| Formula | Symmetry | Method | Remark | Result |
|---|---|---|---|---|
| OsSb2O7 | C2/c | r2SCAN+rVV10 | - | maximum local moment m_max 0.82 Bohr magnetons; μ_0M_s 0.00 T; min(E_non-FM) − E_FM -173 meV per magnetic atom |
| Mg5CrAs4 | P-3m1 | r2SCAN+rVV10 | the magnetic order is undecided | maximum local moment m_max 3.54 Bohr magnetons; μ_0M_s 0.23 T; magnitude of the spin polarisation of the Fermi-level density of states 100 %; min(E_non-FM) − E_FM 0.0 meV per magnetic atom |